* magnesium aluminum nitride Mg3Al2N4 (C2/c, No. 15), -2.25% equibiaxial strain in (010): PBEsol wavenumber of the lowest-lying optical phonon at the Brillouin zone centre (negative if imaginary) 156.3 cm^-1, average high-frequency dielectric constant 4.907, long-wavelength index of refraction (isotropic average) 2.215
* indium gallium selenide InGaSe2, sheet, in-plane uniaxial ε = -0.8%, ⊥ shortest lattice translation: PBE wavenumber of the lowest-lying optical phonon at the Brillouin zone centre (negative if imaginary) 44.34 cm^-1